Computed values

The band of the umbrella of CH3 bonded to Si (the higher in wavenumber of 2 such; 2 modes per cell) at the reacting site after the step O-H* + HfCl4 → O-HfCl3* + HCl on α-cristobalite SiO2(101) surface with 2.4 trimethylsiloxy and 2.4 OH groups per nm² (1.6 nm² cell) was studied in GGA-PBEsol (remark: such values missed their lab check in r2SCAN+rVV10; one of several forms of this termination; the product may have lower forms), where its harmonic wavenumber (intensity-weighted mean) equals 1212 cm-1. Within rev-vdW-DF2, the band of the Hf-O stretch of O bonded to Hf and Si (mixed with the antisymmetric Hf-O stretch of O bonded to three Hf and Si; Si-O stretch of O bonded to three Hf and Si; one mode per cell) at the reacting site after the step O-H* + Si(nPr)Cl3 → O-Si(nPr)Cl2* + HCl on hydroxylated (-111) face of monoclinic-phase HfO2 with singly coordinated OH at 2.3 nm⁻² and bridging OH at 2.3 nm⁻² (1.3 nm² cell) (remark: such values missed their lab check in r2SCAN+rVV10; the product may have lower forms) is found to have a harmonic wavenumber of 597 cm-1.